Computed values

Within GGA-PBEsol, Ta3VSe10 in Amm2 is found to have a computed smallest direct gap of 0.202 eV.
RuIrNi2Si8 in P4/mmm, no. 123 was studied in PET-OMat-S (machine-learned potential), where its elastic constant C44 equals 54.04 GPa, its Poisson's ratio (Hill average) equals 0.367, its longitudinal speed of sound in a polycrystal equals 5.896 km/s, its transverse speed of sound in a polycrystal equals 2.701 km/s and its elastic Debye temperature equals 372.9 K.
InCuSnBi in P3m1 was studied in MACE-MPA-0 (machine-learned potential), where its bulk modulus equals 37 GPa.
Within GGA-PBE, Si5C3Ge2 in Imm2, no. 44 is found to have a lattice constant a of 3.159 Å, a lattice constant b of 18.41 Å, a lattice constant c of 4.696 Å, a density of 3.913 g/cm³, a mean distance to the nearest neighbour of 2.014 Å and a shortest distance from C to its first shell of neighbours of 1.916 Å.